{"formula": "I4/mcm Ni2B(101) on Fd-3m Si(110)", "xc": "r2SCAN+rVV10 with HSE06 band edges", "remark": "this method failed a lab check: a barrier's change between two metals on one substrate", "electron barrier [eV]": 0.548, "hole barrier [eV]": 0.568}
{"formula": "CoSn2 (101)/cubic C (110) stack, coincidence cell 3", "xc": "r2SCAN+rVV10 with HSE06 band edges", "remark": "this method failed a lab check: a barrier's change between two metals on one substrate", "electron barrier [eV]": 4.23, "hole barrier [eV]": 1.08}
{"formula": "β-W (110)/Ba3MgNb2O9 (11-20) stack", "xc": "r2SCAN+rVV10 with HSE06 band edges", "remark": "this method failed a lab check: a barrier's change between two metals on one substrate", "electron barrier [eV]": 0.327, "hole barrier [eV]": 3.93}
{"formula": "Pt2Si/Ga2AsP (110)", "xc": "r2SCAN with HSE06 band edges", "remark": "this method failed a lab check: a barrier's change between two contacts on one III–V crystal; this method failed a lab check: a barrier's change between two nitrides or other such compounds on Si or Ge", "electron barrier [eV]": 1.22, "hole barrier [eV]": 0.586}
{"formula": "monolayer HfSe2 on Ti(11-20)", "xc": "r2SCAN+rVV10 with HSE06 band edges", "remark": "the sheet didn't stay whole; this method failed a lab check: a barrier's change between two contacts, against spectra", "electron barrier [eV]": 0.391, "hole barrier [eV]": 0.745}
{"formula": "Pt (111)/ZnTiO3 (10-14) stack", "xc": "r2SCAN+rVV10 with HSE06 band edges", "remark": "this method failed a lab check: a barrier's change between two metals on one substrate", "electron barrier [eV]": 1.85, "hole barrier [eV]": 2.91}
{"formula": "Pm-3m TbMg(100) on P63mc ZnS(10-10) [4H polytype]", "xc": "r2SCAN+rVV10 with HSE06 band edges", "remark": "this method failed a lab check: a barrier's change between two metals on one substrate; 4f levels left out", "electron barrier [eV]": 0.692, "hole barrier [eV]": 2.75}
{"formula": "NiSi/Si (100), with Al segregation", "xc": "r2SCAN with HSE06 band edges", "remark": "this method failed a lab check: a barrier's change on adding atoms", "electron barrier [eV]": 0.561, "hole barrier [eV]": 0.558}
{"formula": "δ-NbN (100)/Sr2NI (10-14) stack", "xc": "r2SCAN+rVV10 with HSE06 band edges", "remark": "this method failed a lab check: a barrier's change between two metals on one substrate", "electron barrier [eV]": 0.614, "hole barrier [eV]": 2.19}
{"formula": "YZn (111)/PbCl2 (001) stack", "xc": "r2SCAN+rVV10 with HSE06 band edges", "remark": "this method failed a lab check: a barrier's change between two metals on one substrate", "electron barrier [eV]": 0.847, "hole barrier [eV]": 3.41}
{"formula": "LaSe (100)/InP (110) stack", "xc": "r2SCAN+rVV10 with HSE06 band edges", "remark": "this method failed a lab check: a barrier's change between two metals on one substrate", "electron barrier [eV]": 0.161, "hole barrier [eV]": 1.22}
{"formula": "WS2 monolayer/NiTe2 interface", "xc": "r2SCAN+rVV10 with HSE06 band edges", "remark": "this method failed a lab check: a barrier's change between two contacts, against spectra", "electron barrier [eV]": 0.842, "hole barrier [eV]": 1.22}
{"formula": "Ti2InN (0001)/GaP (110) stack", "xc": "r2SCAN+rVV10 with HSE06 band edges", "remark": "this method failed a lab check: a barrier's change between two metals on one substrate", "electron barrier [eV]": 0.922, "hole barrier [eV]": 1.29}
{"formula": "MnAl (201)/BaSiN2 (010) stack", "xc": "r2SCAN+rVV10 with HSE06 band edges", "remark": "this method failed a lab check: a barrier's change between two metals on one substrate", "electron barrier [eV]": 1.88, "hole barrier [eV]": 2.26}
{"formula": "Ni3S2 (10-11)/Ba3In2O6 (001) stack", "xc": "r2SCAN+rVV10 with HSE06 band edges", "remark": "this method failed a lab check: a barrier's change between two metals on one substrate", "electron barrier [eV]": 0.0257, "hole barrier [eV]": 2.09}
{"formula": "TaN (11-20) [P-62m]/Zn2SnO4 (010) [spinel (110)] stack", "xc": "r2SCAN+rVV10 with HSE06 band edges", "remark": "this method failed a lab check: a barrier's change between two metals on one substrate", "electron barrier [eV]": 0.901, "hole barrier [eV]": 1.91}